Computed values

GGA-PBE predicts that TiVO4 (space group Cmmm) (-2.4% equibiaxial strain in (100)) has a density of states within about 0.2 eV of the Fermi level of 0.422 states/eV per atom, a spin polarisation near the Fermi level of 98.79 % and a largest spin moment on one atom of 1.061 μB.